Computed values

Calculations on the removal of one surface atom as Ti(g) on rearranged bare C54-TiSi2(001) carrying 0.6 adsorbed I per nm² (1.57 nm² cell) with rev-vdW-DF2//r2SCAN+rVV10 (remark: not checked against measurements; an upper bound) yield a lowest-energy removal cost among the sites examined, any ligands taken off the surface of 7.17 eV.

Calculations on the removal of one surface atom as H2O(g) on α-MoO3(010) following HCl adsorption on the bare surface to θ = 7.0 nm⁻² (1.29 nm² cell) with HSE06//r2SCAN+rVV10 (remark: not checked against measurements; a rebuilt layer, which a real surface needn't reach; an upper bound; the slab may be too thin) yield a lowest-energy removal cost among the sites examined, any ligands taken off the surface of 0.72 eV.

Calculations on the removal of one surface atom as SiBr2(g) on initially bare Si(111), with adatoms and rest atoms (2×2), after adsorbing 3.9 Br per nm² (1.53 nm² cell) with rev-vdW-DF2//r2SCAN+rVV10 (remark: not checked against measurements; an upper bound) yield a lowest-energy removal cost among the sites examined, any ligands taken off the surface of 4.22 eV.

Calculations on the removal of one surface atom as H2O(g) on initially adsorbate-free hexagonal La2O3(0001) bearing 3.3 adsorbed HF per nm² (1.20 nm² cell) with r2SCAN+rVV10 (remark: not checked against measurements; a rebuilt layer, which a real surface needn't reach; an upper bound) yield a lowest-energy removal cost among the sites examined, any ligands taken off the surface of 2.55 eV.

Calculations on the removal of one surface atom as Ti(g) on S/TiN(100) with 8.4 S atoms nm⁻² adsorbed on the originally clean surface (0.71 nm² cell) with r2SCAN+rVV10 (remark: not checked against measurements; a rebuilt layer, which a real surface needn't reach; an upper bound; the slab may be too thin) yield a lowest-energy removal cost among the sites examined, any ligands taken off the surface of 8.93 eV.

With rev-vdW-DF2//r2SCAN+rVV10, we obtain for the removal of one surface atom as GeCl4(g) on monolayer H-terminated Ge(111) (one H per top Ge atom) after adsorbing 3.2 HCl molecules per nm² (1.25 nm² cell) (remark: not checked against measurements; a rebuilt layer, which a real surface needn't reach; an upper bound) a lowest-energy removal cost among the sites examined, any ligands taken off the surface of 2.79 eV.

Calculations on the removal of one surface atom as Ge(g) on Si0.5Ge0.5(100) with the buckled-dimer p(2×2) reconstruction, originally bare, with an adsorbed O density of 9.8 atoms nm⁻² (1.23 nm² cell) with HSE06//r2SCAN+rVV10 (remark: not checked against measurements; a rebuilt layer, which a real surface needn't reach; an upper bound; one random arrangement of the alloy) yield a lowest-energy removal cost among the sites examined, any ligands taken off the surface of 6.45 eV.

With r2SCAN+rVV10, we obtain for the removal of one surface atom as AlBr3(g) on initially clean amorphous Al2O3 with 5.4 O atoms per nm² each replaced by 2 Br (1.11 nm² cell) (remark: not checked against measurements; a rebuilt layer, which a real surface needn't reach; an upper bound; one patch of a glass that a learned potential made; the slab may be too thin) a lowest-energy removal cost among the sites examined, any ligands taken off the surface of 1.26 eV.